DFT results

Formula, System, Method, Remark, Result
bare Cu(111), "HfCl4 adsorbed on a full inhibitor layer of 1,3-diisopropylimidazol-2-ylidene (bound by IiPr → IiPr*; 1.3 per nm²), less one molecule per cell,, 1.48 nm² cell", transition-state theory on r2SCAN+rVV10, not checked against measurements; with estimated vibrations, Arrhenius activation energy of molecular desorption (250 °C) 1.52 eV; log10 of the prefactor of molecular desorption in s⁻¹ (250 °C) 16.8; log10 of the rate constant of molecular desorption in s⁻¹ (150 °C) -1.2; log10 of the rate constant of molecular desorption in s⁻¹ (250 °C) 2.2; log10 of the rate constant of molecular desorption in s⁻¹ (350 °C) 4.6
amorphous SiO2 with 4.1 OH per 100 Å² of surface, "(tert-butylimido)tris(dimethylamido)tantalum adsorbed on a full inhibitor layer of (dimethylamino)trimethylsilane (bound by SiMe3(NMe2) + H* → SiC3H9* + C2H7N; 2.8 per nm²), less one molecule per cell,, 1.45 nm² cell, gas at 10 Pa", transition-state theory on r2SCAN+rVV10, not checked against measurements; one patch of a glass that a learned potential made; the slab has a lower form; with estimated vibrations, "log10 of the equilibrium fractional coverage by the intact molecule, ignoring reactions (250 °C) -9.4"
amorphous Al2O3 with 7.2 OH per 100 Å² of surface, "reaction butanal → butanal* (bound by its C and its O, with one of the surface's OH pulled off it and onto the C in the product's settled form), 1.11 nm² cell", rev-vdW-DF2//r2SCAN+rVV10, not checked against measurements; one patch of a glass that a learned potential made; the slab has a lower form, "reaction energy (from the separated reactants to the adsorbed products, with the surface annealed) -0.89 eV"
amorphous HfO2 with 6.7 OH per 100 Å² of surface, "reaction [C6H5FN]* + HfCl4 → Cl* + [C6H5FN]HfCl3 at a full inhibitor layer of FC6H4NH2 (bound by FC6H4NH2 + OH* → C6H5NF* + H2O; 3.3 per nm²), 1.19 nm² cell", ωB97M-V//r2SCAN+rVV10, not checked against measurements; in the adsorbed product the ligand only bridges to the surface; one patch of a glass that a learned potential made, reaction energy (from the separated reactants to the adsorbed products) -0.69 eV
clean TiN(100), "reaction [CH2O3S]H* + RuO4 → [CH2O3S]ORuO2(OH)* at a full inhibitor layer of methanesulfonic acid (bound by MeSO3H → CH3SO3* + ½ H2; 5.6 per nm²), 1.78 nm² cell, gas at 10 Pa", transition-state theory on optB88-vdW//r2SCAN+rVV10, not checked against measurements; an unconfirmed saddle; its electronic state is in doubt; with estimated vibrations, log10 of the reverse rate constant in s⁻¹ (250 °C) -3.3; log10 of the reaction probability per collision (250 °C) -13.9
bare (0001) face of ruthenium, "tetrakis(tert-butoxo)hafnium adsorbed on a full inhibitor layer of (dimethylamino)trimethylsilane (bound by SiMe3(NMe2) → SiC5H14N* + ½ H2; 1.9 per nm²), 1.57 nm² cell", optB88-vdW//r2SCAN+rVV10, not checked against measurements, molecular adsorption energy (negative if bound) -1.03 eV
bare (110) face of molybdenum, "reaction [C5H14NSi]* + InCp → C5H5* + [C5H14NSi]In* (InCp = (cyclopentadienyl)indium) at a full inhibitor layer of (dimethylamino)trimethylsilane (bound by SiMe3(NMe2) → SiC5H14N* + ½ H2; 2.0 per nm²), 1.54 nm² cell, gas at 10 Pa", transition-state theory on rev-vdW-DF2//r2SCAN+rVV10, "not checked against measurements; from a constrained structure, not a true saddle; the final products' energy is unknown; with estimated vibrations", "log10 of the net rate per site in s⁻¹, ignoring competing reactions (150 °C) -6.9; log10 of the net rate per site in s⁻¹, ignoring competing reactions (250 °C) -5.7; log10 of the net rate per site in s⁻¹, ignoring competing reactions (350 °C) -4.8"
bare (110) face of tungsten, "reaction [C2H6N]* + Hf(MeCp)2Me2 → Me* + [C2H6N]Hf(MeCp)2Me (Hf(MeCp)2Me2 = dimethylbis(methylcyclopentadienyl)hafnium) at a full inhibitor layer of bis(dimethylamino)dimethylsilane (bound by SiMe2(NMe2)2 → SiC4H12N* + C2H6N*; 1.3 per nm²), 1.48 nm² cell, gas at 10 Pa", transition-state theory on optB88-vdW//r2SCAN+rVV10, "not checked against measurements; from a constrained structure, not a true saddle; with estimated vibrations", log10 of the rate constant of the reaction from the adsorbed state in s⁻¹ (250 °C) -15.4
amorphous Si3N4 surface with 4.3 NH2 nm⁻² and 4.3 NH nm⁻², "reaction [C9H21NO3Si]H* + HfCl4 → [C9H21NO3Si]HfCl3* + HCl at a full inhibitor layer of (3-aminopropyl)triethoxysilane (bound by APTES → SiC9H22NO3* + H*; 1.7 per nm²), less one molecule per cell,, 1.16 nm² cell", rev-vdW-DF2//r2SCAN+rVV10, not checked against measurements; its edge-sharing tetrahedra may be unusually reactive; one patch of a glass that a learned potential made; the slab has a lower form, reaction energy (from the separated reactants to the separated products) -0.07 eV
bare (111) face of platinum, "H2 adsorbed on a full inhibitor layer of pyridine (bound by pyridine → C5H4N* + ½ H2; 4.2 per nm²), 1.67 nm² cell", r2SCAN+rVV10, -, "change in the cell's dipole moment on adsorption (positive if its positive end points outward) -0.01 e Å; change in work function on adsorption 0.01 eV; zero-point correction to the adsorption energy 0.05 eV; harmonic entropy of adsorption (250 °C, 1 bar) -68 J/(mol K)"
clean TiC(100), "tetrakis(ethylmethylamido)hafnium adsorbed, 1.21 nm² cell", transition-state theory on rev-vdW-DF2//r2SCAN+rVV10, not checked against measurements; crowded by its periodic images, Arrhenius activation energy of molecular desorption (250 °C) 1.99 eV; log10 of the rate constant of molecular desorption in s⁻¹ (150 °C) 0.8; log10 of the rate constant of molecular desorption in s⁻¹ (250 °C) 5.4; log10 of the rate constant of molecular desorption in s⁻¹ (350 °C) 8.4; log10 of the rate constant of molecular desorption in s⁻¹ (450 °C) 10.6
"bare cubic TaN(100), distorted", "reaction HfCpCl3 → C5H4Cl3Hf* + H* (by C-H scission, on the surface's metal atoms; HfCpCl3 = trichloro(cyclopentadienyl)hafnium), 1.54 nm² cell", RPBE//r2SCAN+rVV10, r2SCAN+rVV10 missed its lab check on barriers; a structure isn't fully relaxed; its electronic state is in doubt; the ideal slab's distortion is peculiar to this cell, transition-state energy (relative to the separated reactants) 0.39 eV
"disordered RuO2 layer on Ru(0001), with 3.8 OH per nm² (a model of ruthenium's native oxide), carrying the product of O-H* + MoO2Br2 → O-MoO2Br* + HBr", "reaction MoO2Br* + H2 → MoHOBr(OH)*, 1.57 nm² cell", rev-vdW-DF2//r2SCAN+rVV10, not checked against measurements; its electronic state is in doubt; one patch of a glass that a learned potential made, activation barrier (from the adsorbed state) 1.23 eV; transition-state energy (relative to the separated reactants) 1.14 eV; reaction energy (from the separated reactants to the adsorbed products) 0.28 eV